Computed values

Task: estimate the DFT-r2SCAN result for Ti3AuZn2 (space group P4mm).
Answer: softest optical mode frequency at q = 0 (negative if unstable) 91.39 cm⁻¹